Calculated properties

Re2Sn2S3Te5 (P3m1) by r2SCAN+rVV10 → density of states within about 0.4 eV of the Fermi level 0.624 states/eV per atom